Relaxed structures from a DFT study of H2O2 adsorbed on α-cristobalite SiO2(101) with 4.9 F per nm²

They can include metastable forms and reference structures, such as a clean host or a free molecule. Learned potentials proposed many of the starting structures, and made any amorphous part.

A slab (F8H10O58Si32), relaxed in r2SCAN+rVV10 with the first 40 atoms held:
108
Lattice="12.8567 0 0 -2.0524 12.6918 0 0 0 25" pbc="T T F"
H 7.08 2.814 5
H 3.353 5.987 5
H -0.375 9.16 5
H 8.755 12.333 5
H 1.73 0.184 5.474
H 10.859 3.357 5.474
H 7.132 6.53 5.474
H 3.405 9.703 5.474
O 5.86 1.102 6.332
O 2.133 4.275 6.332
O 11.262 7.448 6.332
O 7.535 10.621 6.332
Si 6.589 2.542 6.355
Si 2.862 5.715 6.355
Si -0.866 8.888 6.355
Si 8.264 12.061 6.355
Si 2.254 0.294 6.843
O 9.267 0.518 6.773
Si 11.383 3.467 6.843
O 5.539 3.691 6.773
Si 7.656 6.64 6.843
O 1.812 6.864 6.773
Si 3.929 9.813 6.843
O 10.941 10.037 6.773
O 0 2.816 6.898
O 9.129 5.989 6.898
O 5.402 9.162 6.898
O 1.675 12.335 6.898
Si 5.232 0.017 7.345
O 2.383 1.84 7.29
Si 1.505 3.19 7.345
O 11.512 5.013 7.29
Si 10.634 6.363 7.345
O 7.785 8.186 7.29
Si 6.907 9.536 7.345
O 4.058 11.358 7.29
O 7.806 2.577 7.414
O 4.078 5.75 7.414
O 0.351 8.923 7.414
O 9.48 12.096 7.414
Si 9.103 1.718 7.845
Si 5.375 4.891 7.849
Si 1.649 8.066 7.843
Si 10.778 11.238 7.845
O 10.407 2.673 7.866
O 6.681 5.845 7.865
O 2.953 9.019 7.866
O -0.774 12.191 7.866
O 5.265 0.644 8.833
O 1.541 3.818 8.833
O 10.669 6.981 8.841
O 6.945 10.175 8.829
O 8.899 1.121 9.329
O 5.172 4.306 9.338
O 1.433 7.479 9.328
O 10.574 10.643 9.33
Si 4.702 0.368 10.32
O 0.223 2.09 10.282
Si 0.979 3.518 10.313
O 9.372 5.264 10.322
Si 10.117 6.697 10.33
O 5.687 8.421 10.284
Si 6.393 9.871 10.315
O 1.907 11.623 10.308
O 3.664 1.527 10.727
O -0.069 4.676 10.727
O 9.078 7.857 10.748
O 5.332 11.01 10.74
Si 9.503 1.262 10.822
Si 5.772 4.441 10.835
O 3.547 6.992 10.824
Si 2.07 7.626 10.807
Si -1.671 10.791 10.819
O 10.975 0.604 10.892
O 7.247 3.784 10.894
O -0.202 10.13 10.886
O 9.644 2.814 11.25
O 2.197 9.175 11.246
O -1.53 12.344 11.24
Si 12.485 0.986 11.293
Si 8.755 4.152 11.311
O 5.923 5.991 11.268
Si 5.045 7.336 11.293
Si 1.306 10.511 11.303
O 5.918 0.384 11.382
O 2.172 3.539 11.392
O 11.329 6.724 11.4
O 7.606 9.92 11.379
O 8.522 0.476 11.826
Si 3.491 2.716 11.818
O 4.8 3.647 11.838
Si -0.205 5.89 11.778
O 1.094 6.831 11.812
Si 8.907 9.071 11.798
O 10.209 10.014 11.835
Si 5.168 12.225 11.792
F 12.532 1.578 12.75
F 5.103 7.984 12.729
F 8.798 4.724 12.777
F 1.339 11.082 12.768
F 3.29 2.054 13.222
F -0.349 5.306 13.234
F 8.696 8.493 13.24
F 4.964 11.644 13.234
O 3.569 6.04 13.596
O 2.941 4.791 13.976
H 2.013 5.064 14.032
H 4.077 6.241 14.394

A slab (F8H10O58Si32), relaxed in r2SCAN+rVV10 with the first 40 atoms held:
108
Lattice="12.8567 0 0 -2.0524 12.6918 0 0 0 25" pbc="T T F"
H 7.08 2.814 5
H 3.353 5.987 5
H -0.375 9.16 5
H 8.755 12.333 5
H 1.73 0.184 5.474
H 10.859 3.357 5.474
H 7.132 6.53 5.474
H 3.405 9.703 5.474
O 5.86 1.102 6.332
O 2.133 4.275 6.332
O 11.262 7.448 6.332
O 7.535 10.621 6.332
Si 6.589 2.542 6.355
Si 2.862 5.715 6.355
Si -0.866 8.888 6.355
Si 8.264 12.061 6.355
Si 2.254 0.294 6.843
O 9.267 0.518 6.773
Si 11.383 3.467 6.843
O 5.539 3.691 6.773
Si 7.656 6.64 6.843
O 1.812 6.864 6.773
Si 3.929 9.813 6.843
O 10.941 10.037 6.773
O 0 2.816 6.898
O 9.129 5.989 6.898
O 5.402 9.162 6.898
O 1.675 12.335 6.898
Si 5.232 0.017 7.345
O 2.383 1.84 7.29
Si 1.505 3.19 7.345
O 11.512 5.013 7.29
Si 10.634 6.363 7.345
O 7.785 8.186 7.29
Si 6.907 9.536 7.345
O 4.058 11.358 7.29
O 7.806 2.577 7.414
O 4.078 5.75 7.414
O 0.351 8.923 7.414
O 9.48 12.096 7.414
Si 9.104 1.718 7.845
Si 5.376 4.891 7.846
Si 1.648 8.065 7.843
Si 10.778 11.237 7.846
O 10.407 2.674 7.866
O 6.68 5.847 7.865
O 2.954 9.017 7.866
O -0.775 12.192 7.866
O 5.255 0.651 8.833
O 1.541 3.822 8.831
O 10.675 6.996 8.832
O 6.939 10.157 8.837
O 8.909 1.12 9.33
O 5.178 4.296 9.329
O 1.427 7.476 9.328
O 10.58 10.64 9.332
Si 4.725 0.345 10.327
O 0.285 2.076 10.31
Si 1.019 3.516 10.325
O 9.445 5.25 10.322
Si 10.156 6.699 10.33
Si 6.424 9.861 10.336
O 1.97 11.58 10.301
O 5.732 8.404 10.354
Si 9.536 1.253 10.815
O 3.651 1.454 10.786
O 7.305 3.784 10.825
Si 5.814 4.402 10.813
O -0.041 4.653 10.761
O 3.568 6.973 10.775
Si 2.088 7.603 10.798
O 9.098 7.833 10.77
Si -1.641 10.777 10.814
O 5.358 10.991 10.768
O 11.011 0.598 10.86
O -0.168 10.121 10.853
O -1.504 12.325 11.248
Si 12.515 0.97 11.298
O 9.683 2.8 11.253
Si 8.799 4.142 11.295
O 5.928 5.946 11.277
Si 5.052 7.289 11.297
O 2.219 9.144 11.26
Si 1.336 10.486 11.295
O 5.959 0.385 11.366
O 2.246 3.562 11.365
O 11.388 6.748 11.374
O 7.659 9.929 11.373
O 8.565 0.461 11.825
Si 3.53 2.699 11.819
O 4.89 3.548 11.803
Si -0.179 5.882 11.794
O 1.145 6.795 11.826
Si 8.943 9.062 11.806
O 10.259 9.984 11.837
Si 5.2 12.225 11.799
F 12.532 1.546 12.761
F 8.799 4.713 12.76
F 5.037 7.858 12.773
F 1.351 11.068 12.756
F 4.984 11.665 13.247
F 3.293 2.149 13.265
F -0.375 5.332 13.251
F 8.713 8.5 13.251
O 3.414 5.481 13.412
H 2.622 5.62 13.95
H 4.828 6.336 14.313
O 4.446 5.454 14.429

A slab (F8H10O58Si32), relaxed in r2SCAN+rVV10 with the first 40 atoms held:
108
Lattice="12.8567 0 0 -2.0524 12.6918 0 0 0 25" pbc="T T F"
H 7.08 2.814 5
H 3.353 5.987 5
H -0.375 9.16 5
H 8.755 12.333 5
H 1.73 0.184 5.474
H 10.859 3.357 5.474
H 7.132 6.53 5.474
H 3.405 9.703 5.474
O 5.86 1.102 6.332
O 2.133 4.275 6.332
O 11.262 7.448 6.332
O 7.535 10.621 6.332
Si 6.589 2.542 6.355
Si 2.862 5.715 6.355
Si -0.866 8.888 6.355
Si 8.264 12.061 6.355
Si 2.254 0.294 6.843
O 9.267 0.518 6.773
Si 11.383 3.467 6.843
O 5.539 3.691 6.773
Si 7.656 6.64 6.843
O 1.812 6.864 6.773
Si 3.929 9.813 6.843
O 10.941 10.037 6.773
O 0 2.816 6.898
O 9.129 5.989 6.898
O 5.402 9.162 6.898
O 1.675 12.335 6.898
Si 5.232 0.017 7.345
O 2.383 1.84 7.29
Si 1.505 3.19 7.345
O 11.512 5.013 7.29
Si 10.634 6.363 7.345
O 7.785 8.186 7.29
Si 6.907 9.536 7.345
O 4.058 11.358 7.29
O 7.806 2.577 7.414
O 4.078 5.75 7.414
O 0.351 8.923 7.414
O 9.48 12.096 7.414
Si 9.104 1.718 7.844
Si 5.376 4.892 7.845
Si 1.65 8.065 7.845
Si 10.778 11.237 7.845
O 10.408 2.673 7.866
O 6.682 5.844 7.865
O 2.953 9.021 7.864
O -0.775 12.192 7.866
O 5.256 0.648 8.834
O 1.535 3.82 8.832
O 10.672 6.988 8.836
O 6.939 10.163 8.834
O 8.903 1.12 9.328
O 5.169 4.298 9.331
O 1.452 7.476 9.331
O 10.575 10.642 9.33
Si 4.713 0.353 10.324
O 0.261 2.082 10.307
Si 0.994 3.522 10.321
O 9.393 5.254 10.305
Si 10.12 6.696 10.324
O 5.684 8.409 10.304
Si 6.394 9.857 10.323
O 1.926 11.605 10.303
O 9.072 7.843 10.747
O 5.338 11.001 10.749
Si 9.518 1.256 10.817
O 3.658 1.49 10.765
Si 5.796 4.432 10.815
O -0.065 4.662 10.75
Si 2.079 7.62 10.818
Si -1.664 10.78 10.819
O 10.992 0.603 10.875
O 7.271 3.776 10.855
O 3.551 6.976 10.861
O -0.193 10.123 10.875
O 9.661 2.807 11.249
Si 12.499 0.976 11.301
Si 8.772 4.145 11.293
O 5.937 5.975 11.262
Si 5.053 7.319 11.321
O 2.205 9.169 11.254
Si 1.312 10.501 11.302
O -1.522 12.33 11.25
O 5.935 0.382 11.377
O 2.214 3.566 11.373
O 11.331 6.724 11.393
O 7.614 9.913 11.379
O 8.541 0.469 11.823
Si 3.512 2.719 11.805
O 4.848 3.612 11.824
Si -0.21 5.889 11.786
O 1.087 6.831 11.811
Si 8.911 9.059 11.799
O 10.218 9.995 11.83
Si 5.183 12.221 11.795
F 12.527 1.557 12.762
F 8.792 4.721 12.758
F 5.129 7.947 12.758
F 1.334 11.088 12.761
F -0.368 5.332 13.249
F 8.705 8.482 13.241
F 4.975 11.657 13.241
F 3.299 2.164 13.256
O 3.647 5.498 13.461
H 4.232 5.162 14.154
H 2.037 6.129 14.207
O 2.922 6.519 14.196
